{"compound": "bare (100) face of Si₀.₅Ge₀.₅ reconstructed into a p(2×2) pattern of tilted dimers", "system": "one impact of a neutral 25 eV Ar atom, target at 0 K, bombarded at normal incidence, line of incidence 0.80 Å from Ge in the surface plane and 1.81 Å from Ge 1.5 Å beneath it, depth zero at the highest host atom, negative on the vacuum side", "method": "r2SCAN molecular dynamics", "remark": "one trajectory, not a mean", "increase in potential energy at t = 226.4 fs [eV]": 13.21}
{"compound": "amorphous multicomponent oxide with In, Ga and Zn cations in a mole ratio of 5:1:3", "system": "O atom (bonded to 2 In, 1 Ga and 1 Zn at 1.92 to 2.28 Å), quenched structure 1, no defects", "method": "LAK on r2SCAN geometries", "remark": "such values missed their lab check; a learned potential made the glass", "C_Q(¹⁷O) [MHz]": -1.72}
{"compound": "gas-phase ion-pair formation e⁻ + MoCpCl(CO)3 → MoCp(CO)3⁺ + Cl⁻ + e⁻", "method": "PBE0-D3(BJ)//ωB97X-D3(BJ)", "remark": "not checked against measurements", "thermochemical onset at 0 K [eV]": 6.92}
{"compound": "chlorine transfer from adsorbed SiBr₃Cl to the Si-terminated TiSi(210) surface (b < c < a setting) to form adsorbed SiBr₃", "method": "harmonic transition-state theory on rev-vdW-DF2", "remark": "this method missed its lab check on barriers; the path may rise further; only an estimate, as no saddle converged", "log₁₀ of the forward rate constant kf (s⁻¹) at 200 °C": 10.2, "log₁₀ of the forward rate constant kf (s⁻¹) at 300 °C": 10.6, "log₁₀ of the forward rate constant kf (s⁻¹) at 400 °C": 10.8, "log₁₀(k_−1/s⁻¹), reverse step, per site with θ = 1 for each reacting adsorbate, T = 300 °C": -6.8, "log10 of the reactive sticking probability at 300 °C": -0.4}
{"compound": "low-density non-crystalline InGaZnO₄ (mass density 5.53 g/cm³)", "system": "O atom (bonded to 1 In and 2 Zn at 1.96 to 2.06 Å), quenched structure 6, no defects", "method": "r2SCAN", "remark": "such values missed their lab check; a learned potential made the glass", "C_Q(¹⁷O) [MHz]": 4.25, "electric field gradient asymmetry parameter": 0.05}
{"compound": "gas-phase reaction [GaCl2(SMe)]2 → 2 GaCl2(SMe)", "method": "CCSD(T)//PBE0-D3(BJ)", "remark": "not checked against measurements", "ΔH_diss at 298 K [kJ/mol]": 158.4}
{"compound": "Ruddlesden-Popper Sr2TiO4 with 4 Pb for Sr in 4 formula units", "system": "lowest arrangement found, stress-free, space group P21/m", "method": "r2SCAN+rVV10", "remark": "not checked against measurements", "average bond length at the Pb sites [Å]": 2.460, "smallest nearest-neighbor distance around Pb [Å]": 2.366, "effective coordination number (ECoN) of Pb": 4.8, "maximum deviation of lead from its ideal crystallographic position [Å]": 0.20, "average bond length at the Sr sites [Å]": 2.646, "smallest nearest-neighbor distance around Sr [Å]": 2.465}
{"compound": "an isolated pair of neutral Ne and Zn atoms", "system": "lowest electronic state found, relative to the separate atoms", "method": "scalar-relativistic Hartree-Fock", "remark": "not checked against measurements", "pair interaction energy at an interatomic distance of 0.45 Å [eV]": 807.3, "pair interaction energy at an interatomic distance of 0.5 Å [eV]": 591.4, "pair interaction energy at an interatomic distance of 0.6 Å [eV]": 337.3, "pair interaction energy at an interatomic distance of 0.7 Å [eV]": 205.3, "pair interaction energy at an interatomic distance of 0.8 Å [eV]": 129.8, "pair interaction energy at an interatomic distance of 0.9 Å [eV]": 80.58}
{"compound": "amorphous multicomponent oxide with In, Ga and Zn cations in a mole ratio of 2:1:1", "system": "Ga atom (bonded to 4 O; 2.61 Å from the defect) at an O vacancy holding two H (charge 0; as two H on metals; the missing O was bonded to 2 Ga and 1 Zn; nearest metals Ga at 1.9 Å, Zn at 1.9 Å, Ga at 2.2 Å, Ga at 2.8 Å and In at 3.6 Å)", "method": "LAK on r2SCAN geometries", "remark": "such values missed their lab check; a learned potential made the glass; includes a lasting rearrangement of the glass; the sign means little, as η is near 1", "⁷¹Ga NMR quadrupolar coupling parameter C_Q [MHz]": 15.9}
{"compound": "gaseous CF3SO3H", "system": "name: trifluoromethanesulfonic acid", "method": "CCSD(T)//ωB97X-D3(BJ)", "IP_vert [eV]": 12.85, "adiabatic IP [eV]": 11.65}
{"compound": "cyclic CCH₂CH₂CH(O)CHCH₂CH₂CH adsorbed on the Ru(0001) surface", "method": "rev-vdW-DF2", "shortest adsorbate-to-substrate O–Ru bond distance [Å]": 1.97, "shortest adsorbate-to-substrate C–Ru bond distance [Å]": 2.06, "shortest adsorbate-to-substrate H–Ru bond distance [Å]": 1.85, "d_O–C of the adsorbed species [Å]": 1.41, "maximum C–C bond distance in the adsorbate [Å]": 1.54, "d_C–H of the adsorbed species [Å]": 1.19}
{"compound": "borosilicate glass with an atomic ratio B:Si = 4:15 (modeled as Si₃₀B₈O₇₂)", "system": "over an ensemble of 5 cells of 110 atoms", "method": "PBE0-D3(BJ) on r2SCAN+rVV10 geometries", "remark": "the glass is a bond-switching model", "theoretical median electronic gap at k = 0 including band tails [eV]": 8.28}
{"compound": "(2×1)-reconstructed Si(100) surface with each dimer atom capped by one H", "system": "O atom (in CH3O2; bonded to H and C) of reacted HCOOH (turned into CH3O2 (with H from the slab, on Si)), at a coverage of 0.85/nm²", "method": "r2SCAN ΔSCF on r2SCAN+rVV10 geometries", "remark": "not checked against measurements; other products may be lower", "O 1s core-level shift with respect to the O atom bound to H and C in gaseous HCOOH [eV]": -3.13, "initial-state part of the O 1s shift (relative to O bonded to H and C in gaseous HCOOH) [eV]": -1.02, "final-state (screening) part of the O 1s shift (relative to O bonded to H and C in gaseous HCOOH) [eV]": -2.11}
{"compound": "TiN", "space_group": "Fm-3m", "system": "hydrogen at an interstitial site, most favorable position, H surrounded by 4 Ti and 4 N atoms, with respect to H in gaseous H₂", "method": "r2SCAN", "remark": "not checked against measurements", "E_sol (no ZPE) [eV]": 2.43, "dissolution energy including zero-point vibrational energy [eV]": 2.54}
{"compound": "CuAl", "space_group": "C2/m", "system": "anti-site disordering, long-range order parameter S = 0.90, with 1 fully ordered and 0 fully disordered, static lattice, directionally averaged", "method": "LDA + Kubo-Greenwood on PBEsol geometries", "remark": "not checked against measurements; over 15% unsure, as the sampled cells differ", "residual electrical resistivity [uOhm cm]": 10.9}
{"compound": "a-HfO₂ (6.7 OH/nm²)", "system": "reaction Hf(NEtMe)4 → HfC12H32N4(H)* (in which the surface's O-H bond parts, with what it took from the surface in brackets; Hf(NEtMe)4 = tetrakis(ethylmethylamido)hafnium) at a full inhibitor layer of butylphosphonic acid (bound by BuPO3H2 + OH* → PC4H10O3* + H2O; 3.3 per nm²), surface cell area 1.19 nm², p = 10 Pa", "method": "transition-state theory on rev-vdW-DF2//r2SCAN+rVV10", "remark": "not checked against measurements; an unconfirmed saddle; one patch of a glass that a learned potential made; the product can fall back, so it assumes a further step that takes 1 s; with estimated vibrations", "log10 of the net turnover frequency in s⁻¹ at 150 °C, neglecting competing reactions": -21.7, "log10 of the net turnover frequency in s⁻¹ at 250 °C, neglecting competing reactions": -21.4, "log10 of the net turnover frequency in s⁻¹ at 350 °C, neglecting competing reactions": -21.3}
{"compound": "N on O's site in amorphous In-Ga oxide (In:Ga = 3:1)", "system": "at an O site originally bonded to Ga at 1.81 Å, Ga at 1.99 Å, In at 2.10 Å", "method": "HSE06 (relaxed in HSE06)", "remark": "a learned potential made the glass; not checked against measurements, and a related check on crystals missed; one site in one model; includes a lasting rearrangement of the glass", "acceptor level (0/−) below Ec [eV]": 0.77, "transition level (+/−) above Ev [eV]": 2.01, "acceptor level (0/−) above Ev [eV]": 1.62}
{"compound": "monoclinic (P21/c) HfO2 with Ti on 6.25% of the cation sites", "system": "clamped to the polar phase's (111) plane at +1% biaxial strain, in its own lowest orientation, one quasi-random Hf30Ti2O64 cell", "method": "r2SCAN+rVV10", "remark": "not checked against measurements; the monoclinic phase is strongly distorted", "energy relative to the polar orthorhombic Pca2_1 film [meV per formula unit]": 38.7}
{"compound": "thermal atomic layer deposition of Ir on Ir(111) from IrH(CO)₄ and N₂O, with IrH(CO)₄ dosed first", "system": "doses: 10 Pa for 2 s then 100 Pa for 10 s, with 5 s purges", "method": "a mean-field microkinetic model on RPBE//rev-vdW-DF2 (worse than guessing on published processes)", "remark": "this model missed its lab check; the model has no sink for the precursor's carbon, so any that stays limits growth; unlimited, CVD-like growth from an endless supply of gas", "net Ir gain per ALD cycle at a substrate temperature of 100 °C [atoms/nm²]": 5.0, "net Ir gain per ALD cycle at a substrate temperature of 200 °C [atoms/nm²]": 2100, "net Ir gain per ALD cycle at a substrate temperature of 300 °C [atoms/nm²]": 120000, "net Ir gain per ALD cycle at a substrate temperature of 400 °C [atoms/nm²]": 120000}
{"compound": "polar orthorhombic (Pca21) Hf0.5Zr0.5O2 with Y on 6.25% of the cation sites and compensating vacancies on 1.56% of the O sites", "system": "stress-free, one quasi-random Hf15Zr15Y2O63 cell, uniform polarization reversal with oxygen crossing the cation planes, through Pbcm", "method": "LDA", "remark": "not checked against measurements", "barrier height for polarization switching [meV per formula unit]": 146.3, "energy difference between the reversed and initial states at fixed dopant positions [meV per formula unit]": 3.1, "spontaneous polarisation along c, taken as half the switched charge [μC/cm2]": 66.4}
{"compound": "dissociation of adsorbed SiFCH₃ into SiCH₃* and F* on Si-terminated t-WSi₂(112) (tetragonal)", "method": "RPBE//rev-vdW-DF2", "remark": "not checked against measurements", "reaction energy E_rxn, non-interacting separate adsorbates [eV]": -0.37}
{"compound": "amorphous multicomponent oxide with In, Ga and Zn cations in a mole ratio of 1:1:2", "system": "O atom (bonded to 1 In, 1 Ga and 1 Zn at 1.83 to 2.12 Å), quenched structure 5, no defects", "method": "LAK on r2SCAN geometries", "remark": "such values missed their lab check; a learned potential made the glass", "C_Q(¹⁷O) [MHz]": 5.33}
{"compound": "initially bare Cu(100), after adsorbing 1.0 I per nm²", "system": "reaction 1/2 I2(g) → I(surface), 1.01 nm² cell", "method": "rev-vdW-DF2//r2SCAN+rVV10", "remark": "r2SCAN+rVV10 missed its lab check", "mean differential reaction energy over the range from zero to this coverage [eV]": -1.88}
{"compound": "OH-terminated α-cristobalite SiO₂(101) with 4.9 single Si-OH groups per nm²", "system": "band of the rock of CH3 bonded to Si (2 modes per cell) at the reacting site after the step O-H* + SiMe2(NMe2)2 → O-SiMe(NMe2)2* + CH4, simulation cell of 1.6 nm²", "method": "PBEsol", "remark": "not checked against measurements; the product may have lower forms", "IIR per cell (E ⊥ surface) [km/mol]": 22}